Calculated properties

Calculations on Hg on a lattice site (HgC) in C (carbon) [Fd-3m, #227] (charge 0, spin 1, about C2v symmetry, nucleus: C with 4 C at 1.49 to 1.57 Å, 1.49 Å from the atom with the most spin, mean of 4 alike) with DD-PBE0 on HSE06 geometries yield a ¹³C Fermi contact term a of -9.01 MHz, an anisotropic ¹³C HFC A_aniso (A∥ = A_iso + 2A_aniso) of 0.69 MHz and a Voronoi atomic spin population ρ of 0.002 electrons.